First-principles data

harmonic transition-state theory on RPBE//rev-vdW-DF2 predicts that dissociation of adsorbed N2 into 2 adsorbed N atoms on Mo(111) has a log10 of the rate constant of the forward reaction in s⁻¹ at 200 °C of 11.4, a log10 of the rate constant of the forward reaction in s⁻¹ at 300 °C of 11.7, a log10 of the rate constant of the forward reaction in s⁻¹ at 400 °C of 11.9, a log10 kb (s⁻¹ per site, unit coverages) at 300 °C of -3.3 and a log10 of the fraction of gas-phase collisions with the surface that lead to reaction at 300 °C of -1.1. harmonic transition-state theory on RPBE//rev-vdW-DF2 gives the conversion of adsorbed CH3OH and adsorbed oxygen into adsorbed CH3O and adsorbed OH on Ru(0001) a log10 of the site-normalized forward rate constant in s⁻¹ at unit coverages, 200 °C of 8.1, a log10 of the site-normalized forward rate constant in s⁻¹ at unit coverages, 300 °C of 8.8, a log10 of the site-normalized forward rate constant in s⁻¹ at unit coverages, 400 °C of 9.4 and a log10 kb (s⁻¹ per site, unit coverages) at 300 °C of 10.8.